Computed values

* ZrCl4 on unpassivated TaC(100), molecular adsorption, coverage 0.78 nm⁻²: rev-vdW-DF2 shortest bond from adsorbate Zr to surface C 2.12 Å